Task: estimate the RPBE//r²SCAN+rVV10 result for H-covered Ni(110) at a coverage of 17.7 H atoms/nm², starting from the clean surface (0.68 nm² cell) (remark: its electronic state is in doubt; r2SCAN+rVV10 missed its lab check on level shifts).
Answer: work function 5.02 eV and change in work function from the unmodified surface 0.71 eV

Q: What does CCSD(T)//ωB97X-D3(BJ) give for the gas-phase dissociative ionization e⁻ + SrO → Sr⁺ + O + 2 e⁻ (remark: not checked against measurements)?
A: The thermochemical threshold energy at 0 K is 9.80 eV.

Q: What does DFT (r2SCAN) give for As-for-Si substitution at the β-Si3N4(0001)/Si-terminated CoSi2(111) CSL interface (one solute atom per 0.49 nm², matched at 4:1 surface cells, rotated by 0°, Si3N4 strained by -1.2% and -1.2%) (remark: this method missed its lab check; an idealized interface, with no sites tried inside the Si3N4; the fracture surfaces are metastable)?
A: The Rice-Wang change in the work of separation per solute atom (negative if embrittling) (solute on the CoSi2 fracture surface) is -1.38 eV and the change in the work of separation per area (solute on the CoSi2 fracture surface) is -0.45 J/m².

Task: estimate the LAK ΔSCF on r²SCAN geometries result for an O atom (of a hydroxyl; neighbours Zn at 2.02 Å (which has 4 O), In at 2.19 Å (6 O); H at 0.993 Å; 0.99 Å from the defect) at interstitial H (charge -1; as a hydroxyl; nearest metals Zn at 2.5 Å, Zn at 2.5 Å, Zn at 2.6 Å, In at 2.6 Å and In at 2.6 Å) in amorphous ternary oxide containing indium and zinc in a mole ratio of 1 to 1 (remark: a learned potential made the glass; metals trap two of the electrons, and in HSE06 such forms are almost never as stable as charge +1; without the cell's charged background, about 0.2 eV higher per unit of positive charge).
Answer: core-level O 1s binding-energy shift (relative to its element's mean in the defect-free film) 0.56 eV

Task: estimate the LC-ωPBE-D3(BJ)/SMD//B3LYP-D4 result for the aqueous cleavage of the Si-O bond of SiF3-OAs(OH)2 (a cluster model of arsenic-doped oxide) by H3PO4 (3 further explicit waters, etchant at 1 mol/L, associative path) (remark: this method missed its lab check; in ωB97M-V/SMD it lies below a neighboring minimum, so is no barrier from that side; a structure keeps a stray imaginary mode).
Answer: Gibbs energy of the third transition state relative to the separated reactants (H transfer, 25 °C) 16.7 kJ/mol

Task: estimate the DFT (LDA) result for wurtzite GaN with 8.33% Zn and 8.33% Si on the cation sublattice (stress-free, one quasi-random Ga40Zn4Si4N48 cell) (remark: not checked against measurements).
Answer: static permittivity perpendicular to c (at fixed strain) 9.99 and static permittivity along c (at fixed strain) 11.09

Q: What does r²SCAN+rVV10 give for the band of the C-H stretch of CH bonded to three Si (one mode per cell) at the reacting site after the step SiH4(g) → SiH3* + H* (at an atom of a step's edge and the lower terrace's nearest (bare Si and bare C); with very narrow terraces) on otherwise H-covered 4H-SiC(000-1) with bilayer steps (2.6 nm² cell) (remark: not checked against measurements; the product may have lower forms)?
A: The infrared intensity (per cell, field normal to the surface) is 0.0 km/mol.

Task: estimate the r²SCAN+rVV10 result for single Hf atom on unsupported 1H-phase WS2 monolayer with a W vacancy and three of the S atoms bonded to it also missing, cut from the upper face (remark: not checked against measurements; the atom falls into the opening, which then holds it; a hop in from further out wasn't calculated; leaving the opening costs more).
Answer: barrier to pass through the sheet from where it lands (from above) 0.00 eV and barrier to pass through the sheet from where it lands (from below) 0.00 eV

Task: estimate the ωB97M-V/SMD//B3LYP-D4 result for the reaction of H2F3⁻(aq) with the low-k SiOCH model cluster Si(OSiH3)2(CH3)-OSiH3 that cleaves the Si–O bond (3 further explicit waters, etchant at 1 mol/L, associative path) (remark: this method missed its lab check).
Answer: Gibbs energy barrier at 25 °C (largest rise from the reactants or any minimum reached first) 65.4 kJ/mol, log10 of the Eyring rate per bond in s⁻¹ (25 °C, 1 mol/L of etchant) 1.3 and log10 of the second-order Eyring rate constant per bond in L mol⁻¹ s⁻¹ (25 °C, dilute limit) 1.3

Q: What does DFT (r2SCAN) give for interfacial Si in the Mo(110)/SiO2(0001) coincidence interface (crystalline SiO2, α-quartz structure, O-terminated) (one solute atom per 1.19 nm², matched at 17:6 surface cells, rotated by 4.7°, SiO2 strained by -0.9% and -4.3%) (remark: this method missed its lab check; an idealized interface, with no sites tried inside the SiO2; the partner has distorted; the conductor would break within itself first; the fracture surfaces are metastable; the bare oxygen-rich face may have a lower form)?
A: The Rice-Wang change in the work of separation per solute atom (negative if embrittling) (solute on the Mo fracture surface) is -0.77 eV and the change in the work of separation per area (solute on the Mo fracture surface) is -0.10 J/m².

Q: What does r²SCAN+rVV10 give for a free-standing (110) film of 8 cation layers cut from polar orthorhombic (Pca21) Hf0.5Zr0.5O2 (polar axis c, Hf and Zr in alternate planes, with 3 × (O replaced by 2 F) on each face per 37 Å² cell) (remark: not checked against measurements)?
A: The energy of the crystal that it was cut from relative to the bulk monoclinic (P21/c) phase is 39.3 meV per cation.

Q: What does rev-vdW-DF2 give for the band of the wag of NH2 bonded to Ga (mixed with the torsion of NH3 bonded to Ga; torsion of NH2 bonded to Ga; the 3rd highest in wavenumber of 3 such; 2 modes per cell) on GaN(0001) with 0.75 ML NH2 and 0.25 ML NH3 on the top-layer Ga atoms (1.0 nm² cell) (remark: not checked against measurements; the slab has an unscreened polarization field)?
A: The infrared intensity (per cell, field normal to the surface) is 0.0 km/mol.

Task: estimate the a mean-field microkinetic model on RPBE//rev-vdW-DF2 (worse than guessing on published processes) result for thermal ALD of Ru on Ru(10-15) from Ru(Me-amd)2(CO)2, then SiH4 (doses: 10 Pa for 2 s then 100 Pa for 10 s, with 5 s purges, Me-amd: N,N'-dimethylacetamidinate) (remark: this model missed its lab check; every site acts as a step edge in the model; the precursor already loosens a ligand as it lands; the model has no sink for the precursor's carbon, so any that stays limits growth; saturation is unsure, as dense layers rebuild the surface; self-limited growth, with solid Ru2Si3 favoured; growth that counts as self-limited may still rise with the dose).
Answer: net Ru growth per cycle (300 °C) 4.7 atoms/nm² and net Ru growth per cycle (400 °C) 0.40 atoms/nm²

Q: What does HSE06 ΔSCF on r²SCAN+rVV10 geometries give for a Si atom (in SiH3; bonded to 3 H, and to Si of the surface) of reacted SiH3(NEt2) (split into SiH3 (on Si) and C4H10N (on Si)) on Si(100)-p(2×2) (clean, buckled dimers) (coverage 0.85 per nm²) (remark: not checked against measurements; other products may be lower)?
A: The core-level Si 2p3/2 binding-energy shift (relative to Si bonded to 3 H and N in gaseous SiH3(NEt2)) is -1.60 eV.

Task: estimate the LAK + Landauer transport result for substitutional Ti on Al sites at the Σ3 (112)[1-10] STGB in CsCl-structured RuAl (4.59 solute atoms per nm²) (remark: the same calculation in r2SCAN missed its lab check on pure metals' clean boundaries; may not be converged).
Answer: specific resistance added to the clean boundary's 0.056 fΩ m², specific resistance 0.753 fΩ m², mean electron reflection probability 50.6 % and Landauer conductance per area 0.6727 ×10¹⁵ S/m²

Q: What does r²SCAN+rVV10 give for a Pca2_1 ZrO2 (100) slab in vacuum (2 cation layers) (polar axis c, bare) (remark: not checked against measurements; the film left that phase as it relaxed, and what it became depends on the search; the k-mesh can miss a band edge)?
A: The ionisation energy (mean of both faces) is 7.64 eV, the electron affinity (mean of both faces) is 3.46 eV and the calculated band gap (counting any surface states) is 4.18 eV.